First-principles data

crystal	case	method	no. of unpaired electrons for defect charge 0	no. of unpaired electrons for defect charge -1
o-silicon monophosphide	point defect Ge_P, site 4a at 0 0.0 0.64	r2SCAN+rVV10 with HSE06 band edges	1	0.00